{"compound": "In5ScN6", "space_group": "P31m, #157", "method": "DFT (LDA)", "calculated band gap [eV]": 0.66}
{"compound": "dhcp metallic silver", "system": "uniaxial strain ε = -0.75% along [1-100]", "method": "DFT-PBEsol", "density of states within about 0.2 eV of the Fermi level [states/eV per atom]": 0.273, "mean Fermi velocity [10⁵ m/s]": 13.54, "energy relative to the unstrained cell [meV/atom]": 0.371, "uniaxial stress, positive in tension [GPa]": -0.854}
{"compound": "ordered Bi2S0.5Se2.5", "system": "freestanding sheet", "method": "DFT-PBE", "remark": "doubtful", "hole mass (harmonic mean over directions) [m_e]": 1.447}
{"compound": "GePb2C3", "space_group": "P3m1, #156", "method": "rev-vdW-DF2", "energy of formation [eV per atom]": 0.98}
{"compound": "calcium carbonate (CaCO3)", "space_group": "Pnma, #62", "system": "under biaxial strain of +0.8% in the (001) plane", "method": "DFT (r2SCAN)", "calculated smallest direct gap [eV]": 5.481}
{"compound": "ordered Hf0.6Zr0.4N", "space_group": "C2/m, #12", "system": "under biaxial strain of +3% in the (001) plane", "method": "DFT-PBE", "density of states within about 0.2 eV of the Fermi level [states/eV per atom]": 0.336, "energy relative to the unstrained cell [meV/atom]": 31.80, "mean in-plane stress, positive in tension [GPa]": 13.90}
{"compound": "NbW3S7Se", "space_group": "P3m1", "system": "+0.8% uniaxial strain along [11-20]", "method": "GFN1-xTB (tight binding)", "volume [Å³ per atom]": 17.2}
{"compound": "SrCo2As2", "space_group": "I4/mmm", "system": "+4.5% shear strain between [001] and [110]", "method": "DFT-PBEsol", "density of states within about 0.2 eV of the Fermi level [states/eV per atom]": 0.714, "spin polarisation near the Fermi level [%]": 28.24, "largest spin moment on one atom [μB]": 0.430, "energy relative to the unstrained cell [meV/atom]": 5.101, "shear stress [GPa]": 2.072}
{"compound": "Ga4TeSe2S", "space_group": "P3m1, #156", "method": "GW (G₀W₀@PBE)", "calculated band gap [eV]": 1.14}
{"compound": "tantalum disulphide (TaS2)", "system": "freestanding sheet", "method": "PET-MAD-S 1.6 (machine-learned potential)", "mean in-plane Young's modulus of the sheet [N/m]": 86.31}
{"compound": "ordered AlP0.5As0.5", "space_group": "R3m, #160", "method": "GW (G₀W₀@PBE)", "calculated band gap [eV]": 2.05}
{"compound": "TaNbVSi6", "space_group": "P2", "method": "DFT-PBE", "mean distance from the V site to its 10 nearest neighbours [Å]": 2.657}
{"compound": "ordered Sc0.625Al0.375N", "space_group": "P-6m2, #187", "method": "MACE-MPA-0 (machine-learned potential)", "volume [Å³ per atom]": 12.2}
{"compound": "ordered Sb2Se1.5Te1.5", "system": "freestanding sheet, in-plane strain: -3%, biaxial", "method": "HSE06@PBE", "calculated smallest direct gap [eV]": 0.833}
{"compound": "YScAs2", "space_group": "P4/mmm, #123", "method": "DFT (LDA)", "bulk modulus [GPa]": 92}
{"compound": "TiSi2O6", "space_group": "C2, #5", "method": "DFT (r2SCAN)", "remark": "doubtful", "mean electron mass [electron masses]": 6.28}
{"compound": "AgHF2", "space_group": "R-3m", "method": "DFT (r2SCAN)", "mean electron mass [electron masses]": 0.57}
{"compound": "CoP2O6", "space_group": "P42/mnm", "method": "DFT-PBE", "largest spin moment on one atom [μB]": 2.642}
{"compound": "Cu2ZnHfO4", "space_group": "P-3m1, #164", "method": "DFT-PBE", "net moment [μB per atom]": 0.03}
{"compound": "divanadium pentoxide (V2O5)", "space_group": "Pmmn, #59", "method": "hybrid DFT (HSE06)", "calculated band gap [eV]": 2.85, "experiment": "band gap = 2.2 eV"}
{"compound": "CdMnTe2", "space_group": "P-3m1, #164", "system": "uniaxial strain ε = -3% along [0001]", "method": "MACE-MPA-0 (machine-learned potential)", "volume [Å³ per atom]": 26.9}
{"compound": "PbZn2N2", "space_group": "P-3m1, #164", "method": "PET-OMAD-S (machine-learned potential)", "volume [Å³ per atom]": 13.6}
{"compound": "LiScTe2", "space_group": "R-3m", "method": "PET-OMat-S (machine-learned potential)", "energy of formation [eV per atom]": -1.18}
{"compound": "Mo2TiNbN4", "space_group": "Pmmm, #47", "method": "AM05", "density of states within about 0.2 eV of the Fermi level [states/eV per atom]": 0.589}